Calculated properties

r2SCAN+rVV10 predicts that Na2WS4 (I-42m) has a conduction-band effective mass of 0.79 m_0.
r2SCAN+rVV10 gives Ca2CdCl6 (C2/m) a heat of formation of -2.32 eV atom⁻¹.
r2SCAN gives ScZr2Ru (Imm2, orthorhombic) a shortest Zr–Ru bond length of 2.68 Å and a shortest Sc–Ru bond length of 2.72 Å.
r2SCAN gives MgRhB (P6222) an interband imaginary permittivity ε″ at 0.5 eV of 43, an interband imaginary permittivity ε″ at 0.75 eV of 28, an interband imaginary permittivity ε″ at 1 eV of 18, an interband imaginary permittivity ε″ at 1.25 eV of 17, an interband imaginary permittivity ε″ at 1.5 eV of 25 and an interband imaginary permittivity ε″ at 2 eV of 19.
r2SCAN predicts that Sc3Zn2Ga (P-3m1, trigonal) has a Bader partial charge averaged over Sc sites of 1.43 e, a Bader partial charge averaged over Zn sites of -1.29 e and a Bader partial charge averaged over Ga sites of -1.71 e.
r2SCAN gives ordered Ag3Ga0.5Al0.5 (P4/mmm, tetragonal) a per-atom electron population of the occupied Ag(4d) states of 9.8, an occupied Ag 4d band centre relative to E_F of -5.20 eV, a per-atom electron population of the occupied Ga(4s) states of 1.5, an occupied Ga 4s band centre relative to E_F of -6.39 eV, a per-atom electron population of the occupied Ga(4p) states of 2.6 and an occupied Ga 4p band centre relative to E_F of -3.32 eV.
HSE06 predicts that ordered FrBr0.25Cl0.75 (Cmmm, orthorhombic) has a calculated direct band gap of 5.30 eV, a calculated E_g (with SOC) of 5.06 eV and a calculated minimum vertical band gap in the presence of SOC of 5.08 eV.
r2SCAN gives LaCuGa5 (P4/mmm, tetragonal) a heat of formation of -0.32 eV atom⁻¹.
HSE06 predicts that Hg3AsI3 (Pm, monoclinic) has a calculated band gap of 1.06 eV.
r2SCAN gives ZrNi2Au (I-4m2, tetragonal) an electric field gradient V_zz at Zr of -2.04 ×10²¹ V/m², a η_Q(Zr) of 0.00, an unsigned quadrupole coupling constant (QCC) of Zr of 8.69 MHz and a highest Zr NQR frequency of 2.61 MHz.
HSE06 gives CsZn2HP2O8 (Cmce, orthorhombic) a calculated direct band gap of 6.03 eV and a calculated E_g (with SOC) of 6.03 eV.
r2SCAN predicts that ordered LaSn0.25Si0.75 (Cm, monoclinic) has a stiffness coefficient c44 of 61.2 GPa, a stiffness coefficient c55 of 46.7 GPa, a stiffness coefficient c66 of 41.5 GPa, a stiffness coefficient c15 of 3.8 GPa, a stiffness coefficient c25 of -4.0 GPa and a stiffness coefficient c35 of -1.7 GPa.
HSE06 gives K3Ce2ScS6 (C2/m, monoclinic) a calculated direct band gap of 2.83 eV.
r2SCAN predicts that Zr4AuC2P (P-6m2, hexagonal) has a 450 nm reflectance of 44 %, a 550 nm reflectance of 40 %, a 633 nm reflectance of 29 % and a 650 nm reflectance of 31 %.
r2SCAN gives CaB2S4 (P21/c) a Bader partial charge averaged over Ca sites of 1.57 e, a Bader partial charge averaged over B sites of 1.65 e and a Bader partial charge averaged over S sites of -1.22 e.
r2SCAN predicts that CeMnGe (P4/nmm) has a calculated band gap of 0.00 eV.
r2SCAN predicts that VCrIrSi (F-43m, cubic) has a volume of 12.4 Å³ per atom.
r2SCAN gives ordered CaZn2Ge0.5Si1.5 (P-4m2, tetragonal) a volume of 18.2 Å³ per atom.
r2SCAN+rVV10 gives Na3Ce2NpTe6 (C2/m, monoclinic) a saturation magnetization of 0.18 T.
r2SCAN gives ordered Hg0.5Zn0.5O (R-3m, rhombohedral) an average Bader volume per Hg atom of 20.3 Å³, an average Bader volume per Zn atom of 9.0 Å³ and an average Bader volume per O atom of 12.3 Å³.
r2SCAN predicts that CaLa5Mg4 (P4/mmm, tetragonal) has a magnetization M of 0.00 μ_B/atom.
r2SCAN predicts that MoOs3 (P63/mmc) has a CIELAB lightness L* of 77, an a* (CIELAB colour) of 2, a yellowness (b*) of -5 and a colour coordinate C* (CIELAB) of 6.
r2SCAN predicts that KTlBeF6 (P2_1/m, monoclinic) has a Bader partial charge averaged over K sites of 0.91 e, a Bader partial charge averaged over Tl sites of 2.02 e, a Bader partial charge averaged over Be sites of 1.78 e and a Bader partial charge averaged over F sites of -0.79 e.
r2SCAN predicts that LaRh3 (P6_3/mmc, hexagonal) has a heat of formation of -0.55 eV atom⁻¹.